Computed values

r2SCAN run on calcium scandium gallium telluride (Ca2Sc3GaTe8) (space group No. 6), at the lattice parameters of Ca2Al3GaTe8 finished: lowest zone-centre optic mode frequency (negative when imaginary) = -30.42 cm⁻¹, relative permittivity εr (electronic contribution, averaged over directions) = 8.274, polarization-averaged long-wavelength refractive index = 2.877
PBEsol run on AgMgRhH6 (space group F-43m), on the lattice of NaMgRhH6 finished: lowest zone-centre optic mode frequency (negative when imaginary) = -344.2 cm⁻¹, relative permittivity εr (electronic contribution, averaged over directions) = 6.204, polarization-averaged long-wavelength refractive index = 2.491, extraordinary minus ordinary refractive index = 0.000
MACE-MPA-0 (machine-learned potential) run on stannite SnCdCu2Te4, [001] axis strained uniaxially by -1.6% finished: lowest zone-centre optic mode frequency (negative when imaginary) = 43.65 cm⁻¹
PBEsol run on half-Heusler RhScTe, +2.25% (001) biaxial strain, out-of-plane dimension fixed finished: lowest zone-centre optic mode frequency (negative when imaginary) = 158.3 cm⁻¹
HISS run on Fe-Co compound Fe2Co (space group No. 139), 16 GPa finished: lowest zone-centre optic mode frequency (negative when imaginary) = 287.4 cm⁻¹
PET-OMat-S (machine-learned potential) run on Hf2ZrGa3Al6 (space group Fmmm), at 4 GPa finished: lowest zone-centre optic mode frequency (negative when imaginary) = 72.75 cm⁻¹
PBEsol run on PdLaGeN (space group No. 129) finished: lowest zone-centre optic mode frequency (negative when imaginary) = 95.99 cm⁻¹, phonon-limited in-plane resistivity ρab at 300 K = 38.38 μΩ-cm, ρph(300 K) along c = 30.98 μΩ-cm, λe-ph = 0.400, electronic MFP λe (T = 300 K) = 5.541 nm
r2SCAN run on Ti-V-Cu compound Ti2V3Cu (space group No. 166) finished: lowest zone-centre optic mode frequency (negative when imaginary) = 118.1 cm⁻¹
PBEsol run on Ti-Ta-Zn compound Ti3Ta2Zn (space group No. 65) (remark: doubtful: the cells may differ in a second way, such as a distortion that only some of them made, so their differences needn't come from the stated change) finished: lowest zone-centre optic mode frequency (negative when imaginary) = 42.48 cm⁻¹
HSE06 run on La2FeSn (space group R3m) (remark: not the ground state; doubtful: it relaxed to a cell whose proportions differ from the given one's by over 8%) finished: lowest zone-centre optic mode frequency (negative when imaginary) = 66.82 cm⁻¹
HSE06+D3(BJ) run on 1T-SiTe2 (space group P-3m1), -2% uniaxial strain along [11-20] finished: lowest zone-centre optic mode frequency (negative when imaginary) = 89.39 cm⁻¹
r2SCAN run on ZrAgAl (space group P-6m2), +0.75% uniaxial strain along [0001] finished: lowest zone-centre optic mode frequency (negative when imaginary) = 108.5 cm⁻¹